First-principles data

According to r2SCAN, Ba2PdCmO6 (space group Fm-3m, #225) has a color coordinate L* of 41, an a* coordinate in CIELAB color space of 5, a yellowness (b*) of -15 and a CIELAB chroma C* of 16.
At the r2SCAN level, AlCa4Ge3 (space group Pmm2, #25) shows a color coordinate L* of 69, an a* coordinate in CIELAB color space of -1, a yellowness (b*) of -7 and a CIELAB chroma C* of 7.
At the r2SCAN level, Ga5Pd3Sr2 (space group Ibam, #72) shows a color coordinate L* of 83, an a* coordinate in CIELAB color space of 0.00, a yellowness (b*) of 10 and a CIELAB chroma C* of 10.
According to r2SCAN, YSc2GaO (space group P4/mmm) has a color coordinate L* of 79, an a* coordinate in CIELAB color space of 3, a yellowness (b*) of 1 and a CIELAB chroma C* of 3.
At the r2SCAN level, In2Au2RhMg5 (space group P4/mbm, #127) shows a color coordinate L* of 89, an a* coordinate in CIELAB color space of -1, a yellowness (b*) of 4 and a CIELAB chroma C* of 4.
According to r2SCAN, AlSrSi2 (space group P-3m1, #164) has a color coordinate L* of 70, an a* coordinate in CIELAB color space of -1, a yellowness (b*) of -2 and a CIELAB chroma C* of 3.
At the r2SCAN level, Ti5HfC5 (space group C2/m, #12) shows a color coordinate L* of 73, an a* coordinate in CIELAB color space of 3, a yellowness (b*) of 2 and a CIELAB chroma C* of 4.
At the r2SCAN level, Cu2LaCaSi2 (space group P-3m1, #164) shows a color coordinate L* of 76, an a* coordinate in CIELAB color space of -6, a yellowness (b*) of 18 and a CIELAB chroma C* of 19.
According to r2SCAN, Al4ZnAg3 (space group Immm, #71) has a color coordinate L* of 87, an a* coordinate in CIELAB color space of -1, a yellowness (b*) of -1 and a CIELAB chroma C* of 1.
According to r2SCAN, GaTcTi2 (space group P4/mmm, #123) has a color coordinate L* of 80, an a* coordinate in CIELAB color space of -2, a yellowness (b*) of 1 and a CIELAB chroma C* of 2.
According to r2SCAN, AlPdZr (space group P63/mmc, #194) has a color coordinate L* of 79, an a* coordinate in CIELAB color space of 2, a yellowness (b*) of 0.00 and a CIELAB chroma C* of 2.
At the r2SCAN level, Ag6S2F (space group C2/m, #12) shows a color coordinate L* of 64, an a* coordinate in CIELAB color space of -1, a yellowness (b*) of -3 and a CIELAB chroma C* of 3.
At the r2SCAN level, Al3ZnAg3 (space group R3m, #160) shows a color coordinate L* of 89, an a* coordinate in CIELAB color space of 0.00, a yellowness (b*) of 0.00 and a CIELAB chroma C* of 1.
According to r2SCAN, Y2Ni2In (space group Cmmm) has a color coordinate L* of 77, an a* coordinate in CIELAB color space of 2, a yellowness (b*) of 4 and a CIELAB chroma C* of 4.
At the r2SCAN level, PtPd2Te2 (space group Ibam, #72) shows a color coordinate L* of 77, an a* coordinate in CIELAB color space of 2, a yellowness (b*) of 6 and a CIELAB chroma C* of 6.
According to r2SCAN, Sn2Pt2Pd3 (space group C2/m, #12) has a color coordinate L* of 79, an a* coordinate in CIELAB color space of 0.00, a yellowness (b*) of 6 and a CIELAB chroma C* of 6.